According to optB88-vdW, tetragonal Hf2YN3 (I4/mmm) has a formation energy of -2.05 eV/atom.
At the PBEsol level, rhombohedral thallium bismuth sulfide (TlBiS2) (R3m) (remark: without LO-TO splitting) shows a highest-frequency Γ mode without LO–TO splitting of 243 cm^-1.